Calculated properties

SnSi3 in Pmn21 was studied in GFN1-xTB (tight binding), where its cell volume per atom equals 24.2 Å³/atom. tetragonal ordered Mo₀.₅W₀.₅Si₂ in P4/mmm, No. 123 (1 + 1 superlattice) was studied in DFT (PBE), where its ΔH_f equals -0.42 eV atom⁻¹. Within SevenNet-0 (machine-learned potential), tetragonal intermetallic AlZnFe₂Co₄ in P4/mmm, No. 123 (2 + 2 superlattice) is found to have a ΔH_f of -0.18 eV atom⁻¹. orthorhombic ordered Ga₀.₅Al₀.₅P in Pmc2₁, No. 26 was studied in DFT (LDA), where its cell volume per atom equals 19.9 Å³/atom. Within DFT (r2SCAN), monoclinic ruthenium platinum nickel germanide RuPtNi₂Ge₄ in Pm, No. 6 is found to have a density of states within about 0.4 eV of the Fermi energy of 0.315 states/eV per atom. Within r2SCAN+D3(BJ), a 2D form of tin zinc telluride SnZnTe₂ is found to have a ΔH_f of -0.21 eV atom⁻¹. tetragonal ordered EuS₀.₅Te₀.₅ in P4/mmm, No. 123 was studied in PET-OMat-S (machine-learned potential), where its elastic stiffness c44 equals 18.94 GPa and its highest phonon frequency at q = 0 for the cell used in the calculation equals 148.7 cm⁻¹. Within DFT (r2SCAN), hexagonal ordered Hf₀.₅Zr₀.₅N in P6̄m2, No. 187 (remark: doubtful: it includes the strain energy of another functional's geometry) is found to have a ΔH_f of -1.96 eV atom⁻¹.